Computed values

- WMoSi₂C₄ (P3m1, #156): DFT-HSE06 incompressibility 248 GPa
- BaRhGeSi₂ (I4mm, #107): HSEsol incompressibility 102 GPa
- BaMgCO3F2 (P63/m): SevenNet-0 (machine-learned potential) incompressibility 54 GPa
- TiHf₃S₅Se₃ (P3m1, #156): r²SCAN+rVV10 incompressibility 37 GPa
- Nb3Co2Cu (P-3m1): DFT-PBEsol incompressibility 201 GPa
- ScZrZn₂ (P4/mmm, #123): DFT-HSE06 incompressibility 93 GPa
- Au2P2Se3O (Cm): HSE06+D3(BJ) incompressibility 41 GPa
- TiNb₇ (P4/mmm, #123): DFT-HSE06 incompressibility 170 GPa
- RbTlO₂ (R3m, #160): PET-OMAD-S (machine-learned potential) incompressibility 76 GPa
- TaMoN₂ (P-6, #174): DFT-PBEsol incompressibility 323 GPa
- BeTe (F-43m): AFQMC incompressibility 61 GPa [measured: bulk modulus = 66.8 GPa]
- chalcopyrite cadmium tin phosphide (I-42d, #122): PET-OMAD-S (machine-learned potential) incompressibility 61 GPa